Simulation summary

* NbSn5 [Pmma, No. 51], neutral niobium antisite on the tin site (10-fold site), 24 atoms per supercell: DFT (r2SCAN) avg. 1NN radial relaxation around the defect (+ outward, − inward) -0.200 Å, maximum atomic displacement in the host lattice 0.329 Å
* Heusler Co2MnGa, aluminum replacing cobalt, sublattice concentration 1/16: DFT (r2SCAN) average DOS within approximately ±0.4 eV of the Fermi level 0.608 states/eV per atom, DOS spin polarization near EF 10.84 %, total spin magnetic moment of the cell 37.07 Bohr magnetons, maximum spin magnetic moment on a single atom 3.085 Bohr magnetons
* Ti3Au4Al [I4/mmm, No. 139], (100) surface, thickness t = 6.6 Å: HISS (remark: doubtful) work function Φ 4.26 eV
* Fr2AsOF5 [I4mm, No. 107], (100) surface, thickness t = 9.5 Å: HISS IP 7.65 eV
* ZrNbSi [Pnma, No. 62], (010) surface, thickness t = 3.6 Å: DFT (PBEsol) calculated band-gap energy 0.00 eV
* ordered Sn0.4Ge0.6Te [Cm, No. 8], (010) surface, thickness t = 8.5 Å: hybrid DFT (HSE06) EA 3.86 eV
* ZrPt7Ge2 [I4/mmm, No. 139], (100) surface, thickness t = 4.0 Å: r²SCAN+D3(BJ) work function Φ 4.88 eV
* MnAg3S4 [I-42m, No. 121]: DFT-LDA average DOS within approximately ±0.2 eV of the Fermi level 0.324 states/eV per atom, DOS spin polarization near EF 84.08 %, maximum spin magnetic moment on a single atom 1.998 Bohr magnetons
* ordered Cd0.2Zn0.8Se0.2Te0.8 [Cm, No. 8], silver replacing cadmium, sublattice concentration 1/5: r²SCAN+D3(BJ) calculated largest gap near EF 1.551 eV, calculated gap between the highest occupied and lowest unoccupied levels 0.000 eV
* LaOH [F-43m, No. 216], (110) surface, thickness t = 11.9 Å: hybrid DFT (HSE06) EA 0.81 eV
* Sc4NS [C2/m, No. 12], (010) surface, thickness t = 5.0 Å: DFT-LDA work function Φ 3.19 eV
* Au [Im-3m, No. 229], substitutional nickel atom, Ni doping level: 6.25%: r²SCAN-L average DOS within approximately ±0.4 eV of the Fermi level 0.415 states/eV per atom
* SbGaS2Te [Cc, No. 9], selenium replacing tellurium, sublattice concentration 1/6: DFT-LDA (remark: doubtful: it includes the strain energy of another functional's geometry) substitutional energy -0.16 eV
* ZrS [P4/nmm, No. 129], lanthanum replacing zirconium, sublattice concentration 1/16: hybrid DFT (HSE06) substitutional energy -0.45 eV
* PtCoNi2Si2 [P4mm, No. 99]: PET-OMat-S (machine-learned potential) elastic tensor component C44 62.38 GPa, Poisson's ratio (Voigt–Reuss–Hill average) 0.345, polycrystalline longitudinal sound velocity 5.491 km s⁻¹, transverse wave speed cT in a polycrystalline solid 2.671 km s⁻¹, θD from elastic constants 388.6 K
* CsCrVCl6 [P312]: DFT (PBEsol) maximum spin magnetic moment on a single atom 3.030 Bohr magnetons
* ordered SrZr0.5Ti0.5O3 [I4/m, No. 87], (100) surface, thickness t = 8.4 Å: DFT (r2SCAN) EA 2.92 eV
* Ba4Sn3TeS12 [Pm, No. 6]: HSEsol threshold energy for strong absorption (10 per micrometer) 2.352 eV, refractive index at a wavelength of 193 nm 2.297, extinction coefficient at 193 nm 2.424
* Ge4SSeTe2 [R3m], neutral Se vacancy, 32-atom cell: DFT (r2SCAN) calculated largest gap near EF 0.554 eV, calculated gap between the highest occupied and lowest unoccupied levels 0.000 eV
* Y3GeTe2 [C2/m, No. 12], chlorine replacing tellurium (site 1 of 3), sublattice concentration 1/12: DFT-LDA average DOS within approximately ±0.4 eV of the Fermi level 0.360 states/eV per atom
* HfPt6Ga [P4/mmm, No. 123]: DFT (r2SCAN) unit-cell parameter a 3.971 Å, unit-cell edge length c 7.877 Å
* Ba2Ca2PBiO [I4mm], K substituting for Ba (6-fold site), 1 in 10: r²SCAN+SOC calculated largest gap near EF 0.346 eV, calculated gap between the highest occupied and lowest unoccupied levels 0.000 eV
* Sr2CaAu [Pnma], (010) surface, 5.2 Å film: hybrid DFT (HSE06) average DOS within approximately ±0.2 eV of the Fermi level 0.759 states/eV per atom
* Sn2Si2CGe3 [Cmm2, No. 35], phosphorus replacing carbon (next to 4 Sn), P doping level: 16.7%: DFT (r2SCAN) average DOS within approximately ±0.4 eV of the Fermi level 0.089 states/eV per atom